First-principles data

According to MACE-MPA-0 (machine-learned potential), CPb₅Si₁₀ [P3m1] (remark: without LO-TO splitting) has a top zone-centre optical mode of 515 cm-1. At the PET-OMat-S (machine-learned potential) level, Nb₂Ta₂W₃ [R-3m] (remark: without LO-TO splitting) shows a top zone-centre optical mode of 215 cm-1. At the PET-OMat-S (machine-learned potential) level, Pb₂STe [P4/mmm] (remark: without LO-TO splitting) shows a top zone-centre optical mode of 81 cm-1. At the PET-OMat-S (machine-learned potential) level, AlCu₂Ti₃ [P4/mmm] (remark: without LO-TO splitting) shows a top zone-centre optical mode of 314 cm-1. At the PET-OMAD-S (machine-learned potential) level, Ag₄Au₂Sn₃ [P-1] (remark: without LO-TO splitting) shows a top zone-centre optical mode of 145 cm-1. According to SevenNet-0 (machine-learned potential), Co₂NiSi₄Ti [Pm] (remark: without LO-TO splitting) has a top zone-centre optical mode of 417 cm-1. According to SevenNet-l3i5 (machine-learned potential), AuTi₄Zn₃ [P4/mmm] (remark: without LO-TO splitting) has a top zone-centre optical mode of 260 cm-1. According to rev-vdW-DF2, H₂IRb [Pmmn] (remark: without LO-TO splitting) has a top zone-centre optical mode of 4268 cm-1. According to SevenNet-0+D3(BJ) (machine-learned potential), N₈Si₅Sn [F-43m] (remark: without LO-TO splitting) has a top zone-centre optical mode of 1087 cm-1. According to SevenNet-0 (machine-learned potential), Ag₇Tl [Fm-3m] (remark: without LO-TO splitting) has a top zone-centre optical mode of 135 cm-1. According to MACE-MPA-0 (machine-learned potential), TaMoCo [P3m1] (remark: without LO-TO splitting) has a top zone-centre optical mode of 196 cm-1. According to SevenNet-0 (machine-learned potential), Au₂Sc₃Sn₂Zn₂ [Cm] (remark: without LO-TO splitting) has a top zone-centre optical mode of 192 cm-1. At the SevenNet-l3i5 (machine-learned potential) level, BeHg4Se3Te2 [Imm2] (remark: without LO-TO splitting) shows a top zone-centre optical mode of 409 cm-1. At the EAM (force field) level, FeNi₄Pd₄ [I4/mmm] (remark: without LO-TO splitting) shows a top zone-centre optical mode of 231 cm-1. According to MACE-MPA-0 (machine-learned potential), Al₄Ir₄Mn₂Nb₄NiPt [I-42m] (remark: without LO-TO splitting) has a top zone-centre optical mode of 321 cm-1. At the PET-OMat-S (machine-learned potential) level, AlCu₂GaNi₂Ru₂ [P4mm] (remark: without LO-TO splitting) shows a top zone-centre optical mode of 317 cm-1.